Calculated properties

r²SCAN+rVV10 run on C28H28N2O4 (P-1) finished: theoretical least direct gap = 2.70 eV
HSE06 run on C8H10BrN3O2 (Cc, #9) finished: theoretical least direct gap = 3.17 eV, theoretical band gap with spin-orbit coupling = 3.08 eV